Compound & Symmetry & System & Method & Remark & ⁹¹Zr anisotropic hyperfine coupling constant b (A∥ = a + 2b) [MHz] \\
\hline
monoclinic ZrO2 & P21/c & Ca on Zr's site, charge -1, spin 1/2, about C1 symmetry, nucleus: Zr with 7 O at 2.05 to 2.24 Å, 2.22 Å from the atom with the most spin & HSE06 & this charge is never the stable one; the isotropic part lacks core polarization & 0.54 \\